Calculations on the reaction [C4H10O3P]* + Ru(tmm)(CO)3 → [C4H10O3P]Ru(tmm)(CO)2* + CO (Ru(tmm)(CO)3 = tricarbonyl(trimethylenemethane)ruthenium) at a full inhibitor layer of butylphosphonic acid (bound by BuPO3H2 + OH* → PC4H10O3* + H2O; 3.4 per nm²) on amorphous SiO2 with 4.1 OH per nm² (1.45 nm² cell) with optB88-vdW//r2SCAN+rVV10 (remark: not checked against measurements; one patch of a glass that a learned potential made; the slab has a lower form) yield a reaction energy (from the separated reactants to the adsorbed products) of 0.28 eV and a reaction energy (from the separated reactants to the separated products) of 0.65 eV.